At the RPBE level, Sb2SeSI2 [Pmn21] (remark: doubtful: it includes the strain energy of another functional's geometry) shows an energy of mixing from SbSI and SbSeI in the P21/m structure of 2.722 meV/atom.